Calculated properties

| compound | case | method | remark | result |
|---|---|---|---|---|
| orthorhombic Pmc2₁ MgZnO2 with Mo at 1.3×10²¹ cm⁻³ on 6.25% of Zn sites | ordered alloy, periodic array of neutral dopants, at the undoped r2SCAN lattice, site symmetry 1, no spin-orbit coupling | HSE06 on r²SCAN geometries | not checked against measurements; another form is close in energy, and other methods may prefer it | calculated mean position of the second-lowest majority-spin-channel impurity band within the gap with respect to the valence-band top 3.27 eV; calculated bottom of the second majority-spin impurity band from the bottom of the gap, above the valence-band edge 3.10 eV; calculated top edge of the second-lowest spin-majority impurity band in the band gap relative to the valence band maximum 3.40 eV; occupation of the second-lowest majority-spin in-gap impurity band 100 %; share on Mo of the second-lowest majority-spin impurity band in the gap 66 %; neighbor-atom character around Mo of the second-lowest in-gap impurity band in the majority-spin channel 20 % |
| orthorhombic Pmc2₁ MgZnO2 with W at 2.6×10²¹ cm⁻³ on 12.5% of Mg sites | non-SOC calculation, ordered alloy host at its undoped r2SCAN lattice constants, periodic neutral impurity array | r²SCAN | not checked against measurements; the host is distorted throughout the cell | calculated mean position of the second-lowest majority-spin-channel impurity band within the gap with respect to the valence-band top 2.43 eV; calculated bottom of the second majority-spin impurity band from the bottom of the gap, above the valence-band edge 2.32 eV; calculated top edge of the second-lowest spin-majority impurity band in the band gap relative to the valence band maximum 2.59 eV; occupation of the second-lowest majority-spin in-gap impurity band 100 %; share on W of the second-lowest majority-spin impurity band in the gap 68 %; neighbor-atom character around W of the second-lowest in-gap impurity band in the majority-spin channel 20 % |
| hexagonal SiC (4H, P6₃mc) with 3.0×10²¹ Cd atoms/cm³ occupying 6.25% of the Si positions | ordered array of neutral impurities on hexagonal (h) sites, 4 nearest-neighbor C, pure host's r2SCAN lattice, local symmetry 3m, spin-orbit coupling neglected | TASK on r²SCAN geometries | not checked against measurements; another form is close in energy, and other methods may prefer it; the valence band edge is ill-defined | calculated mean position of the second-lowest majority-spin-channel impurity band within the gap with respect to the valence-band top 0.64 eV; calculated bottom of the second majority-spin impurity band from the bottom of the gap, above the valence-band edge 0.070 eV; calculated top edge of the second-lowest spin-majority impurity band in the band gap relative to the valence band maximum 0.97 eV; occupation of the second-lowest majority-spin in-gap impurity band 33 %; share on Cd of the second-lowest majority-spin impurity band in the gap 21 %; neighbor-atom character around Cd of the second-lowest in-gap impurity band in the majority-spin channel 57 % |
| Re-doped InGaZnO4 (R3m, 11.1% of Zn sites substituted, 1.4×10²¹ cm⁻³) | Ga/Zn layered crystal (distinct Ga and Zn layers), neutral dopant superlattice, pristine r2SCAN lattice constants, dopant site symmetry 1, without spin-orbit coupling | TASK on r²SCAN geometries | not checked against measurements; another form is close in energy, and other methods may prefer it | calculated mean position of the second-lowest majority-spin-channel impurity band within the gap with respect to the valence-band top 1.27 eV; calculated bottom of the second majority-spin impurity band from the bottom of the gap, above the valence-band edge 1.26 eV; calculated top edge of the second-lowest spin-majority impurity band in the band gap relative to the valence band maximum 1.29 eV; occupation of the second-lowest majority-spin in-gap impurity band 100 %; share on Re of the second-lowest majority-spin impurity band in the gap 65 %; neighbor-atom character around Re of the second-lowest in-gap impurity band in the majority-spin channel 22 % |